Simulation summary

With rev-vdW-DF2, we obtain for SnGeSe2 (Pmc21) a hole eff. mass (directional harmonic avg.) of 0.353 m_0.